DFT results

In3AsS6 (P1) was studied in r2SCAN+rVV10, where its E_form equals -0.6 eV/atom.
Within DFT (r2SCAN), Zr3C (P-3m1) is found to have a ρ of 6.19 g cm⁻³, an energy relative to competing phases of 115 meV per atom, a cohesive energy (E_coh) of 6.61 eV/atom and a Fermi-level density of states of 0.61 per eV per atom.
Within PBEsol+DMFT at 600 K, orthorhombic perovskite CaVO3 (double counting: following, bands: pbesol, kelvin: 600) is found to have a magnetic-ion contribution to the states at the poorer edge of the DMFT gap (0 if there is no gap or a wide band sets it) of 0.00 %.
Within DFT (r2SCAN), Zn3BN3 (R3m) is found to have a net magnetization of 0.0 Bohr magnetons per atom.
ScSn3Bi5 (P3m1) was studied in r2SCAN+rVV10, where its E_form equals -0.1 eV/atom.
Within DFT-PBEsol, V3Fe2C2 (I4/mmm) is found to have a ρ of 6.94 g cm⁻³, an energy relative to competing phases of 46 meV per atom and a Fermi-level density of states of 0.56 per eV per atom.
LaFeSi2 (Cmcm) was studied in DFT (r2SCAN), where its E_form equals -0.6 eV/atom.
Ca2MgS3 (10-12) (P-3m1) was studied in DFT (r2SCAN), where its ionization potential (IP) equals 5.2 eV.
Rb2NaMnH6 (Fm-3m) was studied in DFT (r2SCAN), where its E_form equals -0.2 eV/atom.
Co2Rh (10-11) (P63/mmc) was studied in DFT (r2SCAN), where its surface energy per unit area equals 2.5 J/m^2.
Within DFT (r2SCAN), Cs2NbVS5 (Cm) is found to have a shear elastic modulus of 14 GPa and an E of 35 GPa.
Within r2SCAN+U, SrBiCdFeO6 (P21) is found to have a maximum atomic magnetic moment μ_max of 3.95 μB, a Js of 0.00 T and a FM stabilisation energy against the most favourable competing order of -54 meV per magnetic atom.
CoIr (P4/mmm) was studied in DFT (r2SCAN), where its magnetic polarization (J = μ_0M) from r2SCAN equals 0.00 T.
Within r2SCAN+DMFT at 600 K with a fixed double counting, HfMnSiH (P4/nmm) (double counting: fixed, bands: r2scan, kelvin: 600) is found to have a magnetic-ion contribution to the states at the poorer edge of the DMFT gap (0 if there is no gap or a wide band sets it) of 0.00 %.
MgBeSi2N4 (I-4) was studied in r2SCAN+rVV10, where its shear elastic modulus equals 134 GPa and its E equals 332 GPa.
Hf6Ge (Cm) was studied in PET-MAD, harmonic, on a structure that the potential relaxed and DFT didn't, where its minimum optical mode frequency at Γ from a machine-learning force field (MLFF, imaginary modes negative) equals -12 cm-1, its maximum phonon frequency at Γ from a machine-learned interatomic potential (no NAC) equals 220 cm-1, its lowest phonon frequency at cell-doubling wavevectors from a machine-learning potential (negative if imaginary) equals -30 cm-1, its MLIP minimum phonon frequency ω_min (negative if imaginary, otherwise 0) equals -30 cm-1 and its highest phonon wavenumber calculated with a machine-learning force field equals 221 cm-1.